Computed values

1. AgZnVO$_4$ [I$\bar{4}$], antisite zinc on the silver sublattice: r2SCAN with HSE06 band edges (remark: further charges may be stable) transition level above valence band (+1/0) 2.84 eV, transition level below conduction band (+1/0) 0.93 eV
2. MgCdSe2 [R3m], interstitial H: DD-RSH-CAM transition level above valence band (+1/-1) 2.11 eV, transition level below conduction band (+1/-1) 0.91 eV
3. Tl$_2$Pb(SeO$_4$)$_2$ [R$\bar{3}$m], oxygen vacancy: HSE06 (remark: further charges may be stable; The perfect crystal gains by a distortion that a defect or a carrier set off in another calculation, so it is probably unstable at 0 K, and these numbers are for the undistorted form) transition level above valence band (+2/0) 0.95 eV, transition level below conduction band (+2/0) 3.91 eV
4. Ba$_4$Nb$_2$O$_9$ [P6$_3$/m], oxygen self-interstitial: r2SCAN with HSE06 band edges (remark: further charges may be stable) transition level above valence band (0/-2) 2.20 eV, transition level below conduction band (0/-2) 2.95 eV
5. AgHg$_2$GaS$_4$ [I$\bar{4}$2m], hydrogen at an interstitial site: HSE06 transition level above valence band (+1/0) 1.19 eV, transition level below conduction band (+1/0) 0.00 eV
6. Ca$_5$Ga$_6$O$_{14}$ [Cmc2$_1$], calcium-site lanthanum, at (0, 0.03, 0), Wyckoff 4a: r2SCAN with HSE06 band edges transition level above valence band (+1/-1) 4.64 eV, transition level below conduction band (+1/-1) 0.27 eV
7. Ba$_2$P$_2$Se$_6$ [P2$_1$/c], selenium-site antimony, Wyck. 4e, frac. coords [0.33, 0.52, 0.26]: r2SCAN+rVV10 with HSE06 band edges transition level above valence band (0/-1) 1.40 eV, transition level below conduction band (0/-1) 1.74 eV
8. CuInGeSe$_4$ [I$\bar{4}$], antisite indium on the copper sublattice: HSE06 (remark: further charges may be stable) transition level above valence band (+2/0) 1.26 eV, transition level below conduction band (+2/0) 0.47 eV